First-principles data

Ga7P3Sb4 in Cm, neutral missing Ga atom (v_Ga) (site 7 of 7), 42-atom cell, from the pure elements
functional: SG4
remark: doubtful: it includes the strain energy of another functional's geometry
ΔEf: 1.22 eV

VCr4Al in F-43m, neutral vanadium antisite on the Cr site, 24-atom cell, from the pure elements
functional: HSE06
remark: doubtful: it includes the strain energy of another functional's geometry
ΔEf: -1.14 eV

V3Co5 in Cmmm, neutral missing Co atom (Va_Co) (site 1 of 3), 32-atom cell, V-rich
functional: PBEsol
ΔEf: 1.73 eV

CoCuAl2 in Fm-3m, neutral missing Co atom (v_Co), 32-atom cell, from the pure elements
functional: r²SCAN
ΔEf: 0.55 eV

GaPOS3 in P1, neutral P antisite on the Ga site (P_Ga), 36-atom cell, from the pure elements
functional: r2SCAN+rVV10
remark: doubtful: it includes the strain energy of another functional's geometry
ΔEf: 3.25 eV

YSc2InN4 in Pmmm, neutral missing Sc atom (v_Sc), 32-atom cell, from the pure elements
functional: PET-OMat-S+D3(BJ) (machine-learned potential)
ΔEf: 8.75 eV

Nb2WMoSe8 in P1, neutral Se vacancy (site 7 of 8), 24-atom cell, from the pure elements
functional: optB88-vdW
remark: doubtful: it includes the strain energy of another functional's geometry
ΔEf: 2.43 eV

In4Al3AsSb6 in Cm, neutral missing In atom (v_In) (site 2 of 4), 42-atom cell, from the pure elements
functional: LDA
remark: doubtful: it includes the strain energy of another functional's geometry
ΔEf: 2.26 eV